Calculations on monoclinic Pb3Ge8C (Pm, no. 6) (on the lattice of Sn3Ge8C) with PBE+D3(BJ) yield a density of states within about 0.4 eV of the Fermi level of 0.224 states/eV per atom.